According to transition-state theory on r2SCAN+rVV10 (no better than guessing on published processes), the initial uptake of HfCl4 after the inhibitor acetylacetone (enol) (100 Pa; a full layer wherever it stays) on uncovered Cu(111) compared with a NH₂/NH₃ (3:1)-terminated AlN(0001) surface, one group per top Al atom (precursor at 10 Pa) (remark: this method missed its lab check on sticking probabilities; first steps on ideal surfaces, not a film's selectivity; this approach missed its lab check on selectivity; uptake on Cu(111) may be too high) has a log10(R_Cu(111)/R_AlN) for uptake at 150 °C of 0.0, a log10(R_Cu(111)/R_AlN) for uptake at 250 °C of 0.0 and a log10(R_Cu(111)/R_AlN) for uptake at 350 °C of 0.2.